Within r2SCAN, Ca₄Hf₄O₁₁ (#6) (at 300 K) is found to have a lattice thermal conductivity (a) of 3.7 W/(m K), a lattice thermal conductivity (b) of 3.1 W/(m K) and a lattice thermal conductivity (c) of 3.6 W/(m K). La4N2Te3 (Pnma) (at 600 K) was studied in r2SCAN+rVV10, where its lattice thermal conductivity equals 0.86 W/(m K), its isotopically pure lattice thermal conductivity equals 0.87 W/(m K), its lattice thermal conductivity in 100 nm grains equals 0.76 W/(m K), its lattice thermal diffusivity equals 0.61 mm²/s, its isochoric heat capacity equals 1.42 MJ/(m³ K) and its heat capacity weighted anharmonic linewidth percent of frequency equals 3.8. LiCuO (#139) (at 300 K) was studied in r2SCAN, where its lattice thermal conductivity equals 7.7 W/(m K), its isotopically pure lattice thermal conductivity equals 7.9 W/(m K), its lattice thermal conductivity in 100 nm grains equals 4.8 W/(m K), its lattice thermal diffusivity equals 2.7 mm²/s, its isochoric heat capacity equals 2.86 MJ/(m³ K) and its heat capacity weighted anharmonic linewidth percent of frequency equals 2.2. Within r2SCAN, Ba₃SrRhO₆ (#167) (at 600 K) is found to have a lattice thermal conductivity (a) of 1.7 W/(m K), a lattice thermal conductivity (b) of 1.7 W/(m K) and a lattice thermal conductivity (c) of 2.5 W/(m K).